formula & system & method & remark & net Ir loading per cycle at T = 100 °C [atoms/nm²] & net Ir loading per cycle at T = 200 °C [atoms/nm²] & net Ir loading per cycle at T = 400 °C [atoms/nm²] \\
\hline
Ir deposition on an Ir(111) substrate by thermal ALD with sequential exposures to IrH(PF3)4 and then (CH3)2NNH2 & doses: 10 Pa for 2 s then 100 Pa for 10 s, with 5 s purges & a mean-field microkinetic model on optB88-vdW//rev-vdW-DF2 (worse than guessing on published processes) & this model missed its lab check; no growth of Ir, with solid C favoured; that may be false, as this functional puts deposition too far uphill & 0.00 & 0.00 & 0.0083 \\